Calculated properties

r2SCAN with HSE06 band edges run on FeSi-type RuSi in P213, interstitial Co (remark: an unsure finite-size correction; a lower state may be missing; spin-orbit coupling matters here, and is left out; less sure for a partly filled d or f shell; a charge may not be stable; this method missed its lab check) finished: (+1/0) CTL above the VBM = 0.48 eV, (+1/0) CTL below the CBM = 0.26 eV, (0/-1) CTL above the VBM = 0.59 eV, (0/-1) CTL below the CBM = 0.15 eV
G0W0 from r2SCAN + r2SCAN relaxation energies run on quartz (SiO2) in P3221, Mg_{i} (remark: a lower state may be missing; an unsure finite-size correction; the host's gap may be too narrow; the carriers probably lie mostly on the host's atoms; not converged with the cell's size; not checked against measurements) finished: (+2/0) CTL above the VBM = 6.53 eV
r2SCAN+rVV10+SOC run on Ag on Pt's site in free-standing monolayer 1T-PtSe2 (remark: depends on the cell's size; such values missed their lab check) finished: (-1/-2) CTL above the VBM = 1.91 eV, (-1/-2) CTL below the CBM = -0.52 eV, vacuum-referenced (-1/-2) charge transition level = -3.84 eV
G0W0 from r2SCAN + r2SCAN relaxation energies run on zinc-blende CdS, Ge_{S} (remark: an unsure finite-size correction; not converged with the cell's size; not checked against measurements) finished: (+4/+2) CTL above the VBM = 0.88 eV
HSE06 hybrid DFT run on HfZrO4 in P-1, H_{i}, an ordered alloy (remark: a lower state may be missing; the host's gap may be too narrow) finished: (+1/-1) CTL above the VBM = 4.06 eV, (+1/-1) CTL below the CBM = 1.39 eV
DD-RSH-CAM run on h-BN in P63/mmc, C_{B} (remark: this method missed its lab check) finished: (+1/0) CTL above the VBM = 4.25 eV, (+1/0) CTL below the CBM = 2.48 eV, (0/-1) CTL above the VBM = 6.19 eV, (0/-1) CTL below the CBM = 0.54 eV
HSE06 hybrid DFT run on B-Ta2O5 in C2/c, interstitial Pt (remark: a lower state may be missing; spin-orbit coupling matters here, and is left out; less sure for a partly filled d or f shell; the carriers may be the host's own; a charge may not be stable; the host's gap is unsure; this method missed its lab check) finished: (+5/+4) CTL above the VBM = 0.40 eV, (+5/+4) CTL below the CBM = 4.36 eV
r2SCAN with HSE06 band edges + a polaron self-interaction correction run on GaN, Ru_{i} (remark: a lower state may be missing; less sure for a partly filled d or f shell; a charge may not be stable; the host's gap may be too narrow) finished: (+2/+1) CTL above the VBM = 2.43 eV, (+2/+1) CTL below the CBM = 0.78 eV, (+1/0) CTL above the VBM = 2.58 eV, (+1/0) CTL below the CBM = 0.64 eV
DD-RSH-CAM run on ferroelectric LiNbO3 in R3c, H_{i} (remark: a lower state may be missing; not checked against measurements) finished: (+1/0) CTL above the VBM = 5.13 eV, (+1/0) CTL below the CBM = 1.16 eV
HSE06 hybrid DFT run on AlN, V_{Al}-Si_{Al}, in its lowest form at each charge (remark: not checked against measurements) finished: (-1/-2) CTL above the VBM = 2.47 eV, pressure coefficient of ε(-1/-2) − E_V = 5 meV/GPa, pressure coefficient of the depth of the (-1/-2) charge transition level below the conduction band edge = 38 meV/GPa
DD-RSH-CAM run on zinc-blende SiC, Cd_{Si} finished: (+1/0) CTL above the VBM = 0.80 eV, (+1/0) CTL below the CBM = 1.65 eV, (0/-1) CTL above the VBM = 1.21 eV, (0/-1) CTL below the CBM = 1.23 eV, (-1/-2) CTL above the VBM = 1.66 eV, (-1/-2) CTL below the CBM = 0.78 eV
r2SCAN+rVV10 run on Ge replacing one Se atom in isolated 1L puckered GeSe (remark: an unsure charge correction; such values missed their lab check) finished: (-1/-2) CTL above the VBM = 1.82 eV, (-1/-2) CTL below the CBM = -0.21 eV, vacuum-referenced (-1/-2) charge transition level = -3.17 eV
r2SCAN+rVV10+SOC run on CN substituting for Se in freestanding monolayer 2H-WSe2 (remark: such values missed their lab check) finished: (+1/0) CTL above the VBM = 0.36 eV, (+1/0) CTL below the CBM = 1.05 eV, vacuum-referenced (+1/0) charge transition level = -4.73 eV, (0/-1) CTL above the VBM = 1.28 eV, (0/-1) CTL below the CBM = 0.13 eV, vacuum-referenced (0/-1) charge transition level = -3.81 eV
HSE06 hybrid DFT run on O2 substituting for Se in freestanding monolayer 2H-MoSe2 (remark: such values missed their lab check) finished: (+1/0) CTL above the VBM = -0.22 eV, (+1/0) CTL below the CBM = 2.20 eV, vacuum-referenced (+1/0) charge transition level = -5.94 eV, (0/-1) CTL above the VBM = 2.01 eV, (0/-1) CTL below the CBM = -0.04 eV, vacuum-referenced (0/-1) charge transition level = -3.71 eV
r2SCAN with HSE06 band edges + a hydrogenic model with r2SCAN's band mass run on cubic perovskite SrTiO3, B_{i} (remark: a lower state may be missing; the host's gap is unsure) finished: (+3/+2) CTL above the VBM = 3.32 eV, (+3/+2) CTL below the CBM = 0.01 eV, (+2/+1) CTL above the VBM = 3.33 eV, (+2/+1) CTL below the CBM = 0.00 eV, (+1/0) CTL above the VBM = 3.33 eV, (+1/0) CTL below the CBM = 0.00 eV
DD-PBE0 on r2SCAN geometries run on amorphous InGaZnO4 with one added Co atom, mean over cells' lowest sites (remark: not checked against measurements; a learned potential made the glass) finished: (+3/+2) CTL above the VBM = 1.38 eV
r2SCAN+rVV10 with HSE06 band edges run on 2H-WS2 in P63/mmc, Mn_{W} (remark: less sure for a partly filled d or f shell; this method missed its lab check) finished: (+1/0) CTL above the VBM = 0.26 eV, (+1/0) CTL below the CBM = 1.32 eV, (0/-1) CTL above the VBM = 0.90 eV, (0/-1) CTL below the CBM = 0.68 eV
G0W0 from r2SCAN + r2SCAN relaxation energies run on fluorite CaF2, Ni_{i} (remark: a lower state may be missing; less sure for a partly filled d or f shell; a charge may not be stable; the host's gap may be too narrow; the guest may have taken a host atom's site; not converged with the cell's size; not checked against measurements) finished: (0/-1) CTL above the VBM = 9.80 eV, (-1/-2) CTL above the VBM = 10.31 eV
HSE06 hybrid DFT run on zinc-blende GaSb in F-43m, Ti on Ga's site (remark: an unsure finite-size correction; spin-orbit coupling matters here, and is left out; less sure for a partly filled d or f shell; this method missed its lab check) finished: (0/-1) CTL above the VBM = 0.52 eV, (0/-1) CTL below the CBM = 0.36 eV
HSE06 hybrid DFT run on C in Fd-3m, Mo_{i} (remark: a lower state may be missing; not converged with the cell's size; less sure for a partly filled d or f shell; the host's gap may be too narrow; this method missed its lab check) finished: (+1/0) CTL above the VBM = 0.81 eV, (+1/0) CTL below the CBM = 4.48 eV, (0/-1) CTL above the VBM = 4.90 eV, (0/-1) CTL below the CBM = 0.40 eV
HSE06 hybrid DFT run on GaAl7N8 in Cm, Na_{Ga}, an ordered alloy (remark: the host's gap may be too narrow) finished: (-1/-2) CTL above the VBM = 1.84 eV, (-1/-2) CTL below the CBM = 3.39 eV
G0W0 from r2SCAN + r2SCAN relaxation energies run on rutile SnO2, W_{i} (remark: a lower state may be missing; spin-orbit coupling matters here, and is left out; less sure for a partly filled d or f shell; an unsure finite-size correction; the host's gap may be too narrow; the guest may have taken a host atom's site; not converged with the cell's size; not checked against measurements) finished: (+6/+4) CTL above the VBM = 1.15 eV
dielectric-dependent range-separated hybrid r2SCAN run on Ge_Mo defect in a free-standing 2H-MoS2 monolayer (remark: such values missed their lab check) finished: (+1/0) CTL above the VBM = 0.61 eV, (+1/0) CTL below the CBM = 2.14 eV, vacuum-referenced (+1/0) charge transition level = -6.05 eV, (0/-1) CTL above the VBM = 1.45 eV, (0/-1) CTL below the CBM = 1.30 eV, vacuum-referenced (0/-1) charge transition level = -5.21 eV
r2SCAN meta-GGA run on cubic Sc2O3 in Ia-3, vacancy of O next to a vacancy of O, in its lowest form at each charge (remark: not checked against measurements) finished: (0/-1) CTL above the VBM = 4.35 eV, pressure coefficient of ε(0/-1) − E_V = 9 meV/GPa, pressure coefficient of the depth of the (0/-1) charge transition level below the conduction band edge = -1 meV/GPa